## bare Ru(0001) slab, tricarbonyl(2,3-dimethylbutadiene)ruthenium adsorbed on a full inhibitor layer of (dimethylamino)trimethylsilane (bound by SiMe3(NMe2) → SiC5H14N* + ½ H2; 1.9 per nm²), cell footprint 1.57 nm², gas pressure set to 10 Pa
transition-state theory on optB88-vdW//r2SCAN+rVV10 results
remark: not checked against measurements; it binds more strongly between the inhibitors; with estimated vibrations
log10 of the equilibrium fractional coverage by the intact molecule at 250 °C, ignoring reactions: -9.0

## amorphous SiO2 with 4.1 OH per 100 Å² of surface, (cyclopentadienyl)tris(dimethylamido)hafnium adsorbed on a full inhibitor layer of 2,2,6,6-tetramethyl-3,5-heptanedione (enol) (bound by Hthd + OH* → C11H19O2* + H2O; 1.4 per nm²), less one molecule per cell,, cell footprint 1.45 nm², gas pressure set to 10 Pa
transition-state theory on ωB97M-V//r2SCAN+rVV10 results
remark: not checked against measurements; one patch of a glass that a learned potential made; the slab has a lower form; with estimated vibrations
log10 of the equilibrium fractional coverage by the intact molecule at 250 °C, ignoring reactions: -5.2

## bare Cu(111) slab, bis(ethylcyclopentadienyl)ruthenium adsorbed on a full inhibitor layer of 3-hexyne (bound by hexyne → C6H9* + ½ H2; 2.7 per nm²), less one molecule per cell,, cell footprint 1.48 nm², gas pressure set to 10 Pa
transition-state theory on optB88-vdW//r2SCAN+rVV10 results
remark: not checked against measurements; with estimated vibrations
log10 of the equilibrium fractional coverage by the intact molecule at 250 °C, ignoring reactions: -3.7

## amorphous TiO2 with 4.1 OH per 100 Å² of surface, tetrakis(dimethylamido)titanium adsorbed on a full inhibitor layer of aniline (bound by aniline + OH* → C6H6N* + H2O; 2.7 per nm²), less one molecule per cell,, cell footprint 1.46 nm², gas pressure set to 10 Pa
transition-state theory on HSE06-D3(BJ)//r2SCAN+rVV10 results
remark: not checked against measurements; one patch of a glass that a learned potential made; with estimated vibrations
log10 of the equilibrium fractional coverage by the intact molecule at 250 °C, ignoring reactions: -2.5

## amorphous Al2O3 with 7.2 OH per 100 Å² of surface, Mo(CO)6 adsorbed on a full inhibitor layer of (dimethylamino)dimethyl(octyl)silane (bound by SiMe2(nOct)(NMe2) + H* → SiC10H23* + C2H7N; 2.7 per nm²), less one molecule per cell,, cell footprint 1.11 nm², gas pressure set to 10 Pa
transition-state theory on r2SCAN+rVV10 results
remark: not checked against measurements; one patch of a glass that a learned potential made; the slab has a lower form; with estimated vibrations
log10 of the equilibrium fractional coverage by the intact molecule at 250 °C, ignoring reactions: -7.9

## bare W(110) slab, thiophene adsorbed, cell footprint 1.13 nm², gas pressure set to 10 Pa
transition-state theory on r2SCAN+rVV10 results
log10 of the equilibrium fractional coverage by the intact molecule at 250 °C, ignoring reactions: 0.0

## amorphous Si3N4 with 4.3 NH2 and 4.3 NH per nm², MoO2Cl2 adsorbed on a full inhibitor layer of butanoic acid (bound by nPrCOOH + NH2* → C4H7O2* + NH3; 4.3 per nm²), 1.16 nm² cell, gas at 10 Pa
transition-state theory on HSE06-D3(BJ)//r2SCAN+rVV10 results
remark: not checked against measurements; one patch of a glass that a learned potential made; the slab has a lower form; with estimated vibrations
log10 of the equilibrium fractional coverage by the intact molecule at 400 °C, ignoring reactions: -4.9

## bare Mo(110), GaCl3 adsorbed on a full inhibitor layer of aniline (bound by aniline → C6H6N* + ½ H2; 2.6 per nm²), 1.54 nm² cell, gas at 10 Pa
transition-state theory on rev-vdW-DF2//r2SCAN+rVV10 results
remark: not checked against measurements; with estimated vibrations
log10 of the equilibrium fractional coverage by the intact molecule at 250 °C, ignoring reactions: -1.1

## a-MoO3 with 4.1 OH/nm² (Mo native oxide model), butanal adsorbed, cell footprint 1.46 nm², gas pressure set to 10 Pa
transition-state theory on HSE06-D3(BJ)//r2SCAN+rVV10 results
remark: not checked against measurements; one patch of a glass that a learned potential made
log10 of the equilibrium fractional coverage by the intact molecule at 250 °C, ignoring reactions: -5.4

## bare Ge(100), with buckled dimers (p(2×2)), PCl3 adsorbed, 1.28 nm² cell, gas at 10 Pa
transition-state theory on optB88-vdW//r2SCAN+rVV10 results
remark: not checked against measurements
log10 of the equilibrium fractional coverage by the intact molecule at 250 °C, ignoring reactions: -6.0

## bare a-HfO2, butanethiol adsorbed, cell footprint 1.19 nm², gas pressure set to 10 Pa
transition-state theory on HSE06-D3(BJ)//r2SCAN+rVV10 results
remark: not checked against measurements; one patch of a glass that a learned potential made
log10 of the equilibrium fractional coverage by the intact molecule at 250 °C, ignoring reactions: 0.0

## Si0.5Ge0.5(100), with OH on each dimer's Si and H on its Ge, on alternate sides of the row, aniline adsorbed, cell footprint 1.22 nm², gas pressure set to 10 Pa
transition-state theory on r2SCAN+rVV10 results
remark: not checked against measurements; one random arrangement of the alloy
log10 of the equilibrium fractional coverage by the intact molecule at 250 °C, ignoring reactions: -6.9

## bare C54-TiSi2(001), tetrakis(dimethylamido)hafnium adsorbed on a full inhibitor layer of trimethoxy(propyl)silane (bound by Si(nPr)(OMe)3 → SiC5H13O2* + CH3O*; 1.3 per nm²), 1.57 nm² cell, gas at 10 Pa
transition-state theory on rev-vdW-DF2//r2SCAN+rVV10 results
remark: not checked against measurements; the slab has a lower form; with estimated vibrations
log10 of the equilibrium fractional coverage by the intact molecule at 250 °C, ignoring reactions: -9.6

## clean TiN(100), tris(dimethylamino)(methyl)silane adsorbed, cell footprint 1.16 nm², gas pressure set to 10 Pa
transition-state theory on optB88-vdW//r2SCAN+rVV10 results
remark: not checked against measurements
log10 of the equilibrium fractional coverage by the intact molecule at 250 °C, ignoring reactions: -6.2

## Cu2O(100) slab with 5.6 bridge-bonded OH per nm² (native Cu oxide model), acetylacetone (enol) adsorbed, cell footprint 1.43 nm², gas pressure set to 10 Pa
transition-state theory on HSE06-D3(BJ)//r2SCAN+rVV10 results
remark: not checked against measurements
log10 of the equilibrium fractional coverage by the intact molecule at 250 °C, ignoring reactions: -5.6

## disordered RuO2 layer on Ru(0001), with 3.8 OH per nm² (a model of ruthenium's native oxide), HfCl4 adsorbed on a full inhibitor layer of bis(dimethylamino)dimethylsilane (bound by SiMe2(NMe2)2 + H* → SiC4H12N* + C2H7N; 1.9 per nm²), 1.57 nm² cell, gas at 10 Pa
transition-state theory on optB88-vdW//r2SCAN+rVV10 results
remark: not checked against measurements; its electronic state is in doubt; one patch of a glass that a learned potential made; with estimated vibrations
log10 of the equilibrium fractional coverage by the intact molecule at 250 °C, ignoring reactions: -8.9